DFT results

[HISS] interstitial H in amorphous InGaZnO4 (cooled at 3 K/ps) (remark: a learned potential made the glass; not checked against measurements; some of its traps are shallow in r2SCAN, and may ionise in a larger cell): inter-sample standard deviation of the +1/-1 thermodynamic charge transition level, between the lowest-energy sites of each charge state = 0.14 eV